First-principles data

formula & symmetry & system & theory & electronic DOS in a window of about ±0.2 eV centered on the Fermi energy [states/eV per atom] & spin polarization near E$_F$ [%] & largest on-site spin moment [μ_B] & ΔE vs. the undeformed cell [meV per atom] & σ$_{uniaxial}$ (tensile > 0) [GPa] \\
\hline
ordered Ba$_{0.5}$Sr$_{0.5}$RuO$_3$ & Imm2 & under uniaxial strain of -1.5% in the [010] direction & GGA-PBEsol & 0.529 & -7.61 & 1.127 & 2.587 & -4.005 \\